Calculated properties

1. Ga1 N1, pair made of substitutional F on the N site and substitutional Al on the Ga site, charge +1, spin 1/2, about Cs symmetry, nucleus: Ga with 3 N at 1.94 Å, with the most spin: DD-PBE0 on HSE06 geometries (remark: this charge is never the stable one) nuclear quadrupole coupling constant (NQCC) of gallium-69 37.4 MHz, Voronoi atomic spin population ρ 0.323 electrons